Simulation summary

* hafnium in P6$_{3}$/mmc: DFT-r2SCAN interband contribution to ε$_{2}$ at 3 eV 14, interband contribution to ε$_{2}$ at 5 eV 7.4
* CaLa$_{2}$Te$_{4}$ in I$\bar{4}$2d: r2SCAN+rVV10 m* of holes parallel to the (001) plane 0.54 m_0, hole effective mass along [001] 2.5 m_0
* La$_{3}$Mg$_{2}$Pd$_{3}$ in P6$_{3}$/mcm: DFT-r2SCAN Drude plasma energy ħΩ_p 2.47 eV, rms electron group velocity at E$_{F}$ 2.78 ×10⁵ m/s, λ × ρ$_{0}$ 24.5 ×10⁻¹⁶ Ω m², lowest plasma frequency ω$_{p}$ 2.46 eV, plasma frequency along the direction where it is highest 2.49 eV, resistivity–mean free path product along the best axis 23.9 ×10⁻¹⁶ Ω m²
* NaTl$_{2}$GdF$_{6}$ in I4/m: DFT-r2SCAN magnetization 0.47 T